DFT results

Formula; Space group; observed; Theory; Result
tetragonal Sr3Pd2; I4/mmm, #139; -; r2SCAN+rVV10; "D_calc 5.20 g/cm^3; energy relative to competing phases 81 meV per atom; cohesive energy per atom 3.38 eV/atom; N(EF) 0.46 per eV per atom"
monoclinic SrBi2; C2/m, #12; -; r2SCAN+rVV10; "D_calc 7.58 g/cm^3; energy relative to competing phases 114 meV per atom; cohesive energy per atom 2.96 eV/atom; N(EF) 0.37 per eV per atom"
tetragonal MgSn; P4/mmm, #123; -; r2SCAN meta-GGA; "D_calc 5.06 g/cm^3; energy relative to competing phases 116 meV per atom; cohesive energy per atom 2.56 eV/atom; N(EF) 0.38 per eV per atom"
cubic La2Pd6Sb; Fm-3m, #225; -; r2SCAN meta-GGA; "D_calc 9.32 g/cm^3; energy relative to competing phases 79 meV per atom; cohesive energy per atom 4.68 eV/atom; N(EF) 0.64 per eV per atom"
orthorhombic K2BeF4 (potassium fluoroberyllate); Pnma, #62; -; r2SCAN meta-GGA; "D_calc 2.70 g/cm^3; energy relative to competing phases -32 meV per atom; cohesive energy per atom 4.61 eV/atom"
monoclinic OsPt3Si4; Pm, #6; -; r2SCAN meta-GGA; "D_calc 12.45 g/cm^3; energy relative to competing phases -8 meV per atom; cohesive energy per atom 6.13 eV/atom; N(EF) 0.17 per eV per atom"
tetragonal HfCuGeAs; P4/nmm, #129; -; r2SCAN meta-GGA; "D_calc 9.92 g/cm^3; energy relative to competing phases 15 meV per atom; cohesive energy per atom 4.83 eV/atom; N(EF) 0.13 per eV per atom"
orthorhombic La3AlC3; Pmma, #51; -; r2SCAN meta-GGA; "D_calc 5.18 g/cm^3; energy relative to competing phases -14 meV per atom; cohesive energy per atom 5.83 eV/atom; N(EF) 0.48 per eV per atom"
trigonal Al4V2O9; P-3c1, #165; -; r2SCAN meta-GGA; "D_calc 4.32 g/cm^3; energy relative to competing phases 50 meV per atom; cohesive energy per atom 6.33 eV/atom"
Bi3InTe4; R-3m; -; r2SCAN+rVV10; "D_calc 7.77 g/cm^3; energy relative to competing phases 32 meV per atom; cohesive energy per atom 2.79 eV/atom; N(EF) 0.55 per eV per atom"
UHf3N4; R-3m; -; r2SCAN meta-GGA; "D_calc 13.98 g/cm^3; energy relative to competing phases 12 meV per atom; cohesive energy per atom 7.31 eV/atom; N(EF) 0.38 per eV per atom"
monoclinic Ag3MgF6; P21/c, #14; -; r2SCAN meta-GGA; "D_calc 5.75 g/cm^3; energy relative to competing phases 28 meV per atom; cohesive energy per atom 3.55 eV/atom"
tetragonal Pd4Al; I4/m, #87; -; r2SCAN meta-GGA; "D_calc 10.29 g/cm^3; energy relative to competing phases 27 meV per atom; cohesive energy per atom 4.51 eV/atom; N(EF) 0.41 per eV per atom"
Ba3ZnGa; Cmcm; -; rev-vdW-DF2; "D_calc 4.79 g/cm^3; energy relative to competing phases -2 meV per atom; N(EF) 0.66 per eV per atom"
Sc3Mg2Pd3; P63/mcm; -; r2SCAN meta-GGA; "D_calc 5.57 g/cm^3; energy relative to competing phases -1 meV per atom; cohesive energy per atom 4.17 eV/atom; N(EF) 0.84 per eV per atom"
orthorhombic BaZn2O3; Immm, #71; -; r2SCAN meta-GGA; "D_calc 6.59 g/cm^3; energy relative to competing phases 23 meV per atom; cohesive energy per atom 4.28 eV/atom"
Ta2CoAl8; P4/mmm; -; r2SCAN meta-GGA; "D_calc 6.27 g/cm^3; energy relative to competing phases 128 meV per atom; cohesive energy per atom 4.75 eV/atom; N(EF) 0.46 per eV per atom"
Pu2C3-type yttrium sesquicarbide; -; "density 5.09 g/cm³ (Pu2C3 type, X-ray density; prepared at 70 kbar, 1300 C, X-ray diffraction)"; r2SCAN meta-GGA; "D_calc 5.07 g/cm^3; energy relative to competing phases 70 meV per atom; cohesive energy per atom 6.61 eV/atom; N(EF) 0.24 per eV per atom"
monoclinic SrCa(O2)2; C2/m, #12; -; r2SCAN meta-GGA; "D_calc 4.09 g/cm^3; energy relative to competing phases 48 meV per atom; cohesive energy per atom 4.60 eV/atom"
hexagonal HfZr; P-6m2, #187; -; r2SCAN meta-GGA; "D_calc 9.77 g/cm^3; energy relative to competing phases 31 meV per atom; cohesive energy per atom 6.02 eV/atom; N(EF) 0.68 per eV per atom"
orthorhombic Ti5H; Cmmm, #65; -; r2SCAN meta-GGA; "D_calc 4.49 g/cm^3; energy relative to competing phases 78 meV per atom; cohesive energy per atom 4.35 eV/atom; N(EF) 1.13 per eV per atom"
Ca2CoTaO6; P21/m; -; r2SCAN meta-GGA; "D_calc 5.96 g/cm^3; energy relative to competing phases 61 meV per atom; cohesive energy per atom 6.18 eV/atom"
hexagonal MoSn2; P6222, #180; -; vdW-DF-cx; "D_calc 9.01 g/cm^3; energy relative to competing phases -19 meV per atom; N(EF) 0.44 per eV per atom"
tetragonal WNi6Al; P4/mmm, #123; -; r2SCAN meta-GGA; "D_calc 10.29 g/cm^3; energy relative to competing phases 67 meV per atom; cohesive energy per atom 5.12 eV/atom; N(EF) 0.81 per eV per atom"